CClF3 [Cmc21], at 4 GPa by r²SCAN+D3(BJ) => computed band gap Eg 7.20 eV
Ba2AuAl7 intermetallic [P-4m2] by SCAN => heat of formation -0.41 eV/atom
SrLaAuSTe2 [Cmcm], -0.8% equibiaxial strain in (001) by PBEsol => total energy per atom referenced to zero strain 1.105 meV per atom, average in-plane stress (tensile positive) -0.804 GPa
CrB-type VB [Cmcm], uniaxial strain ∥ [010]: -2.4% by r²SCAN => near-Fermi-level density of states (DOS, window half-width ≈ 0.2 eV) 0.277 states/eV per atom, Fermi velocity averaged over the Fermi surface 4.035 10⁵ m/s, total energy per atom referenced to zero strain 11.05 meV per atom, uniaxial stress σ (positive in tension) -16.82 GPa
ZrNi6Al intermetallic [P4/mmm] by HSE06 => lowest ω_opt(Γ) (< 0 if imaginary) 140.5 cm^-1
ordered Cd0.75Hg0.25S0.25Te0.75 [Pm] by r²SCAN => volume 32.7 Å³/atom
lithium magnesium mercury phosphide LiMgHgP [F-43m] by r²SCAN => heat of formation -0.35 eV/atom
Ti2TaAl3 intermetallic [Cmmm] by OFR2 => heat of formation -0.38 eV/atom